{"formula": "Ag3TlHfS4", "sg": "P-43m", "xc": "DFT (PBEsol)", "remark": "doubtful", "me* [mₑ]": 0.50}
{"formula": "Mg4SnSe5 (magnesium tin selenide)", "sg": "No. 166", "case": "+2.25% shear strain between [0001] and [11-20]", "xc": "HSE06 hybrid DFT", "remark": "doubtful", "me* [mₑ]": 0.27}
{"formula": "CsBrF2", "sg": "No. 166", "xc": "DFT (PBEsol)", "me* [mₑ]": 1.17}
{"formula": "AlO (aluminum oxide)", "sg": "No. 44", "case": "-2% biaxial strain in the (010) plane", "xc": "HSE06 hybrid DFT", "remark": "doubtful", "me* [mₑ]": 0.64}
{"formula": "PbAg2GeS3Se", "sg": "No. 4", "xc": "DFT (PBEsol)", "me* [mₑ]": 0.44}
{"formula": "ordered In0.5Sc0.5N", "sg": "No. 164", "xc": "OFR2", "me* [mₑ]": 0.17}
{"formula": "PbCd3SeTe3", "sg": "Pmm2", "case": "+1% biaxial strain in the (001) plane, other dimensions held", "xc": "DFT (PBEsol)", "me* [mₑ]": 0.25}
{"formula": "C7H7ClN2S", "sg": "P-1", "case": "at 2 GPa", "xc": "DFT-LDA", "remark": "doubtful", "me* [mₑ]": 2.42}
{"formula": "Li2O (lithium oxide)", "sg": "No. 136", "xc": "WC", "me* [mₑ]": 0.57}
{"formula": "Nb3TeI7", "sg": "No. 156", "xc": "rev-vdW-DF2", "me* [mₑ]": 0.79}
{"formula": "BeHg3S4 (beryllium mercury sulfide)", "sg": "No. 215", "case": "at 0.5 GPa", "xc": "r2SCAN meta-GGA", "me* [mₑ]": 0.11}
{"formula": "beta-CuCNS", "sg": "No. 160", "xc": "DFT (PBEsol)", "me* [mₑ]": 1.37}
{"formula": "CuYS2", "sg": "P-4m2", "xc": "vdW-DF2", "me* [mₑ]": 0.31}
{"formula": "NbSe2Cl2", "case": "ultrathin sheet", "xc": "HSE12", "me* [mₑ]": 1.31}
{"formula": "K2SrCd2Te4 (potassium strontium cadmium telluride)", "sg": "No. 12", "case": "-2.4% biaxial strain in the (010) plane", "xc": "DFT (PBEsol)", "me* [mₑ]": 0.18}
{"formula": "CaZn2O3", "sg": "Immm", "xc": "DFT-LDA", "me* [mₑ]": 0.30}